BP (F-43m) with S on 1.56% of the P sites (6.7×10²⁰ cm⁻³) (periodic array of neutral dopants, at the undoped r2SCAN lattice, no spin-orbit coupling) was studied in LAK on r2SCAN geometries (remark: not checked against measurements), where its E_F − E_C (undoped host with the same number of electrons in jellium) equals 0.188 eV.

Within r2SCAN, Zn2SnO4 (P4122) with 3.12% of the Zn atoms replaced by Al (7.7×10²⁰ cm⁻³) (periodic array of neutral dopants, site beside 6 O, at the undoped r2SCAN lattice, no spin-orbit coupling) (remark: not checked against measurements) is found to have an E_F − E_C (undoped host with the same number of electrons in jellium) of 0.969 eV.